HBO2 (Cc) by r2SCAN meta-GGA -> formation energy -1.96 eV atom⁻¹ [lab value: HBO2 (phase not stated): formation enthalpy -2.085 eV/atom (298 K)]
TiRu2Te (Fm-3m) by r2SCAN meta-GGA -> volume per atom 15.9 Å³/atom
AcAlS3 (Pnma) by r2SCAN meta-GGA -> bulk modulus B0 81 GPa
ZrNb13N (No. 123), spin-orbit: if heavy by anisotropic Eliashberg theory in r²SCAN -> superconducting transition temperature from anisotropic Eliashberg theory in r2SCAN, including any correction for spin-orbit coupling 16.5 K
TlCdAsSe3 (Pmn21) by r²SCAN+rVV10 -> formation energy -0.40 eV atom⁻¹
Be5Te4S (C2) by r²SCAN+rVV10 -> bulk modulus B0 67 GPa
V3Co20B6 (Fm-3m), double counting: fixed, bands: r2scan, kelvin: 600 by r²SCAN+DMFT at 600 K with a fixed double counting, paramagnetic, with an assumed rate for phonons -> ρ(T = 600 K) calculated within DMFT 94 μΩ·cm
PdAu3H (No. 129) by r2SCAN meta-GGA -> formation energy -0.04 eV atom⁻¹